DFT results

orthorhombic AsBe<sub>4</sub>Si(100) surface (Cmmm, No. 65) by r2SCAN (remark: perhaps lowered by a distortion) => surface energy per unit area 0.15 J m⁻²
Mg2Al3Si5 (P4/mmm), (215) surface by r2SCAN (remark: perhaps lowered by a distortion) => surface energy per unit area 0.51 J m⁻²
monoclinic calcium mercury oxide (Ca<sub>5</sub>Hg<sub>7</sub>O<sub>12</sub>) (C2/c, No. 15), (001) face by r2SCAN (remark: may be polar) => surface energy per unit area 1.07 J m⁻²
monoclinic La<sub>2</sub>N<sub>3</sub>O<sub>3</sub>WY(10-2) surface (P2<sub>1</sub>, No. 4) by r2SCAN (remark: perhaps lowered by a distortion) => surface energy per unit area 1.29 J m⁻²
monoclinic Cu<sub>3</sub>Ge<sub>15</sub>O<sub>26</sub>(100) surface (Cm, No. 8) by r2SCAN => surface energy per unit area 0.31 J m⁻²
hexagonal Sr<sub>2</sub>Pb intermetallic (P6<sub>3</sub>/mmc, No. 194), (11-24) face by r2SCAN => surface energy per unit area 0.61 J m⁻²
cubic TiTaRu<sub>2</sub> intermetallic (Fm-3m, No. 225), (110) face by PBEsol => surface energy per unit area 2.38 J m⁻²
orthorhombic Bi<sub>4</sub>GeO<sub>7</sub>Te(210) surface (Pmc2<sub>1</sub>, No. 26) by r2SCAN => surface energy per unit area 0.57 J m⁻²